La3SiN3O2 (Fmm2), P substituting for O (14-fold site), 1 in 8 | r²SCAN | total spin magnetic moment of the cell 1 μ_B | largest local magnetic moment (spin contribution) 0.109 μ_B
orthorhombic TaBi₃O₇ (C222₁), neutral missing Ta atom, calculated in a cell of 44 atoms | AM05 | total spin magnetic moment of the cell 1 μ_B | largest local magnetic moment (spin contribution) 0.116 μ_B
zinc-blende aluminum phosphide (F4̄3m), vanadium on the Al site, 1-in-27 replacement | DFT-LDA | total spin magnetic moment of the cell 2 μ_B | largest local magnetic moment (spin contribution) 2.144 μ_B
trigonal Pt₂SnZrS₈ (P3m1), neutral interstitial Li atom, calculated in a cell of 36 atoms | r2SCAN0 (remark: doubtful) | total spin magnetic moment of the cell 0.500 μ_B | largest local magnetic moment (spin contribution) 0.135 μ_B
tetragonal Cd₃BeTe₄ (I4̄2m), Ga on the Cd site (site 1 of 2), 1-in-15 replacement | GGA-PBEsol (remark: doubtful) | total spin magnetic moment of the cell 0.249 μ_B | largest local magnetic moment (spin contribution) 0.055 μ_B
CdCrF6 (R-3), neutral H interstitial, 32-atom cell | r2SCAN+rVV10 | total spin magnetic moment of the cell 9 μ_B | largest local magnetic moment (spin contribution) 2.080 μ_B
tetragonal Cu₂BaO₂ (I4₁/amd), Cs on the Ba site, 1-in-6 replacement | SCAN+rVV10 | total spin magnetic moment of the cell 0.999 μ_B | largest local magnetic moment (spin contribution) 0.151 μ_B
tetragonal MnCaSrO₄ (I4mm), neutral Mn-on-Sr antisite, calculated in a cell of 28 atoms | r²SCAN | total spin magnetic moment of the cell 5 μ_B | largest local magnetic moment (spin contribution) 4.247 μ_B
wolframite-type ScTaO4 (P2/c), Se substituting for Ta, 1 in 4 | AK13 | total spin magnetic moment of the cell 1.001 μ_B | largest local magnetic moment (spin contribution) 0.214 μ_B
tetragonal WLiFrO₄ (I4̄), neutral missing Fr atom, calculated in a cell of 28 atoms | GGA-PBEsol | total spin magnetic moment of the cell 1.001 μ_B | largest local magnetic moment (spin contribution) 0.069 μ_B
monoclinic Al₃InCd₂O₈ (Cm), Au on the Cd site (site 2 of 2), 1-in-4 replacement | GGA-PBEsol | total spin magnetic moment of the cell 1 μ_B | largest local magnetic moment (spin contribution) 0.272 μ_B
rutile germanium dioxide, Na on the Ge site, 1-in-16 replacement | GGA-PBEsol (remark: doubtful: the moment doesn't fit the electron count, so bands are partly filled on this k-mesh) | total spin magnetic moment of the cell 1.887 μ_B | largest local magnetic moment (spin contribution) 0.245 μ_B